amorphous ZrO$_2$ with one added Y atom, q = +3, mean over supercells by DD-PBE0 on r²SCAN geometries (remark: not checked against measurements; a learned potential made the glass; a lower path may be missing) -> ΔE‡ for 10 Å migration from the lowest-energy site 4.63 eV
an extra Ge atom in amorphous SiOCN with 11% H, charge 0, mean over cells by HSE06 on r²SCAN geometries (remark: not checked against measurements; the glass is a bond-switching model; a lower path may be missing) -> ΔE‡ for 10 Å migration from the lowest-energy site 2.76 eV
amorphous Y$_2$Si$_2$O$_7$ with one added Rh atom, q = +1, mean over supercells by r²SCAN (remark: not checked against measurements; a learned potential made the glass) -> ΔE‡ for 10 Å migration from the lowest-energy site 2.82 eV
one additional Ca atom in an sp²-bonded amorphous BN network, q = 0, mean over supercells by DD-PBE0 on r²SCAN geometries (remark: not checked against measurements; the glass is a bond-switching model; the guest binds to a flaw of the glass in some cells; a lower path may be missing) -> ΔE‡ for 10 Å migration from the lowest-energy site 2.78 eV